Calculated properties

## CuPt-type GaAs0.5Sb0.5, +3% biaxial strain in the (0001) plane
DFT (LDA) results
density of electronic states g(E) within roughly 0.2 eV on either side of the Fermi level: 0.049 states/eV per atom
strain energy: 18.45 meV per atom
average in-plane normal stress (+ tensile, − compressive): 3.687 GPa

## HfCu3S4 [P-43m]
DFT (PBEsol) results
softest optical mode frequency at q = 0 (negative if unstable): 80.59 cm⁻¹

## MgYAu2Cd2 [P-3m1], +1.5% biaxial strain in the (0001) plane
r2SCAN+rVV10 results
average volume per atom: 21.2 Å3/atom

## BeMg3Te4 [#8], -0.5% uniaxial strain along [010]
DFT (PBEsol) results
average volume per atom: 30.1 Å3/atom